DFT results

When a B<sub>i</sub> center in monoclinic hafnium oxide (net spin 1 μB at charge -2 and 0 μB at charge -3, in a metastable form at charge -2) is calculated with DD-r²SCAN (remark: one charge is never the lowest (negative U); such values missed their lab check), the spectral width of the emission at T = 0 K (e⁻ capture, initial q = -2) is 0.47 eV.